Task: estimate the r²SCAN with a full core hole result for an O atom (neighbours Ga at 1.87 Å (which has 4 O), Zn at 1.89 Å (3 O), Zn at 2.06 Å (4 O), Zn at 2.12 Å (4 O); 3.26 Å from the defect) at an O vacancy (charge +2; the missing O was bonded to 2 Ga and 2 Zn; nearest metals Zn at 1.8 Å, Zn at 2.5 Å, Ga at 2.5 Å, Ga at 2.6 Å and Zn at 3.5 Å) in amorphous InGaZnO4 of low density (5.24 g/cm³) (1 eV broadening, energy scale calibrated to ZnO's measured peak) (remark: not checked against measurements; a learned potential made the glass; includes a lasting rearrangement of the glass).
Answer: O K-edge XAS peak cross-section (1st of 4 peaks) 1.16 Mb, maximum cross-section σ_max of O K-edge absorption peak 2 of 4 0.93 Mb, maximum cross-section of the 3rd of 4 peaks in the O K-edge absorption spectrum 0.66 Mb and maximum cross-section of the 4th of 4 peaks in the O K-edge absorption spectrum 0.50 Mb